Simulation summary

Crystal  Symmetry  Case  Functional  Remark  Result
Fm-3m CoSi2(111) on P42/mnm SnO2(100)  -  -  r2SCAN+rVV10  this method failed a lab check: work of separation  work of separation 2.09 J/m²
R-3m Y2C(0001) on P63mc InN(0001)A  -  -  r2SCAN+rVV10  this method failed a lab check: work of separation  work of separation 3.59 J/m²
ScAlCO  R3̄m  -  DFT-r2SCAN  -  strain at the best match to Si(111) that keeps its symmetry 2.0 %; smallest cell that fits Si(111) within 2% 39 Å²; strain at the best simple match to Si(111) that keeps its symmetry 17.7 %; strain at the best simple match to Si(111) 17.7 %
hexagonal Hf₅Al₃N(101̄0) on a cubic ZrMo₂(100) substrate  -  -  r2SCAN+rVV10  -  work of separation 4.24 J/m²; shortest distance across 2.51 Å; contact potential 0.868 eV
orthorhombic nickel monosilicide (001) on a 4H silicon carbide (112̄0) substrate  -  -  r2SCAN+rVV10  -  shortest distance across 1.82 Å; interface dipole -0.423 eV
tetragonal barium tungstate (001) on an anti-bixbyite magnesium phosphide (100) substrate  -  -  r2SCAN+rVV10  -  work of separation 0.594 J/m²; shortest distance across 1.99 Å; interface dipole -0.552 eV
tetragonal tetrapalladium sulfide (100) on an orthorhombic calcium orthostannate (010) substrate  -  -  r2SCAN+rVV10  -  shortest distance across 2.11 Å; interface dipole 1.94 eV
calcium oxide (001)–palladium(111) interface  -  -  r2SCAN+rVV10  this method failed a lab check: a work of adhesion's change between two substrates  work of separation 1.20 J/m²; work of adhesion (at most twice the metal's surface energy) 1.20 J/m²; contact angle 111 degrees
β-Al0.5In0.5GaO3/β-AlIn0.5Ga0.5O3 on β-Al0.75In0.5Ga0.75O3(010)  -  -  a dielectric-dependent hybrid with spin–orbit coupling  this method failed a lab check: barrier for holes  hole barrier from the first layer into the second 0.250 eV
P-62m TaN(10-10) on P3121 BaZnO2(0001)  -  -  r2SCAN+rVV10  this method failed a lab check: work of separation  work of separation 3.43 J/m²
Im-3m Mo(100) on Pmn21 Cu2MgSiS4(110)  -  -  r2SCAN+rVV10 with HSE06 band edges  this method failed a lab check: a barrier's change between two metals on one substrate  electron barrier 1.54 eV; hole barrier 1.56 eV
hexagonal vanadium aluminum carbide (0001) on an orthorhombic GeAsSe(001) substrate  -  -  r2SCAN+rVV10  -  shortest distance across 2.42 Å; interface dipole -0.101 eV
cubic gallium antimonide (100) deposited on PbFCl-type neodymium oxychloride (001)  -  -  r2SCAN+rVV10 with HSE06 band edges  4f levels left out  valence offset (film less substrate) 3.72 eV; conduction offset (film less substrate) -1.61 eV
P-3m1 Er2O2Se(0001) on P42/mnm SnO2(110), fit 3  -  -  r2SCAN+rVV10  -  work of separation 1.07 J/m²; shortest distance across 2.06 Å; interface dipole -1.25 eV
bcc tantalum(100)/cubic antiperovskite Ca₃PN(100) interface, fit 2  -  -  r2SCAN+rVV10 with HSE06 band edges  this method failed a lab check: a barrier's change between two metals on one substrate  electron barrier 1.01 eV; hole barrier 0.612 eV
cubic ScPt(111) on a rhombohedral cesium oxide (0001) substrate  -  -  r2SCAN+rVV10  this method failed a lab check: work of separation  work of separation 0.548 J/m²
Pm-3m NbO(110) on Imma Zn2SnO4(010) [spinel (110)], fit 2  -  -  r2SCAN+rVV10  -  shortest distance across 1.81 Å; interface dipole -2.00 eV
trigonal MgBe₂N₂(0001) deposited on tetragonal copper gallium sulfide (101)  -  -  r2SCAN+rVV10 with HSE06 band edges  -  valence offset (film less substrate) -0.354 eV; conduction offset (film less substrate) 2.89 eV
cubic iron rhodium (100) on an anti-Ruddlesden-Popper Ca₄P₂O(001) substrate  -  -  r2SCAN+rVV10  -  shortest distance across 2.45 Å; interface dipole 2.04 eV
tetragonal bismuth oxytelluride (103) deposited on cubic germanium(110), fit 2  -  -  r2SCAN+rVV10 with HSE06 band edges  -  valence offset (film less substrate) -0.595 eV; conduction offset (film less substrate) -1.06 eV
tetragonal Ca₄As₂O(001) deposited on trigonal silica(011̄1)  -  -  r2SCAN+rVV10 with HSE06 band edges  -  valence offset (film less substrate) 4.98 eV; conduction offset (film less substrate) -1.03 eV
Nb2CP  P63/mmc  (10-10) surface  DFT-r2SCAN  -  surface energy 1.91 J/m2
PbFI/tin disulfide heterobilayer  -  -  r2SCAN+rVV10 with HSE06 band edges  this method failed a lab check: barrier for holes  hole barrier from the lower sheet into the upper -0.480 eV
body-centered tetragonal indium(001)/PbFCl-type barium hydride chloride (001) interface  -  -  r2SCAN+rVV10 with HSE06 band edges  this method failed a lab check: a barrier's change between two metals on one substrate  electron barrier 1.87 eV; hole barrier 2.56 eV